DFT results

Calculations on trigonal C₂SiTi (P3m1, no. 156) ((0001) in-plane biaxial strain of -2.4%) with PET-OMAD-S (machine-learned potential) yield a volume per atom of 11.3 Å³ per atom.